clean Ge(001)-2x1, reaction AlCl3(g) → AlCl2* + Cl* (dissociative adsorption; the two halves go to the two atoms of one dimer) at whichever two nearby dimer atoms give the lowest path (bare Ge and bare Ge), 2.56 nm² surface cell
functional: transition-state theory on rev-vdW-DF2//r2SCAN+rVV10
remark: r2SCAN+rVV10 missed its lab check on barriers; the saddle may be that of another motion
log10 of the rate constant of crossing the barrier in s⁻¹ (from the adsorbed state, 300 °C): 8.3
log10 of the rate constant of crossing the barrier in s⁻¹ (from the adsorbed state, 400 °C): 8.9
log10 of the rate constant of crossing the barrier in s⁻¹ (from the adsorbed state, 500 °C): 9.4